## Ni2B(112) (CuAl2 structure)/Pt(001) interface
r²SCAN+rVV10 results
separation work: 4.38 J/m^2
work of adhesion Wad (at most 2γ_metal): 4.38 J/m^2
wetting angle: 41 deg
equilibrium interfacial distance d0: 1.13 Å